r2SCAN+rVV10 predicts that an isolated Cl atom on pristine Pnma-NiSi(010) (b < a, c) (remark: probably depends on the cell's size; the thin slab distorts; the surface is metastable, as it has a lower form) has a shortest adatom–Si bond length at the saddle point of the hop with the lowest activation energy of 2.30 Å, an adatom z coordinate at the saddle point of the easiest hop, with the clean surface's topmost atom at z = 0 of 1.75 Å, a Bader charge at the transition state for the most favourable hop of -0.69 e and a magnitude of the adatom's Hirshfeld spin moment at the transition state of the lowest-barrier hop of 0.00 μ_B. r2SCAN+rVV10 gives Co/Si(100)-p(2×2) (single adatom, clean surface with buckled dimers) (remark: the adatom is metastable, as it's lower once it enters or rearranges the surface; it lies within the top layers, so is no ordinary adatom) a shortest interatomic distance to Si at the equilibrium adsorption site (lowest in energy) of 2.21 Å, a Δz from the clean surface's topmost atom, at the most stable binding site of -0.66 Å, a Bader charge at the most stable site of -0.66 e and an absolute Hirshfeld spin moment of the adatom at its most stable site of 0.16 μ_B.